With HSE06, we obtain for O interstitial near the interface of SiO2 and Si0.75Ge0.25(001) strained to Si (0.1 Å from interface 1 inside Si0.75Ge0.25, charge-dependent bonding: 2 Si at 0, 2 Si at -2) (remark: one site in one model; shallow levels aren't counted) a stable charge state across the Si0.75Ge0.25 band gap of 0.00 e.